Compound & Functional & Remark & E$_{ad}$, free-atom reference (negative for exothermic adsorption) [eV] \\
\hline
single Co adatom on the Cu(100) surface & RPBE & the same calculation in r2SCAN+rVV10 missed its lab check on metal adatoms & -2.613 \\
Mo self-adatom on Mo(110) with 25 at.% W in the outermost layer & r2SCAN+rVV10 & this method missed its lab check on metal adatoms; the added element's arrangement is assumed & -4.934 \\
Mo/Ru(0001) (single Mo adatom, 0.25 ML S) & r2SCAN+rVV10 & this method missed its lab check on metal adatoms; the added element's arrangement is assumed & -4.889 \\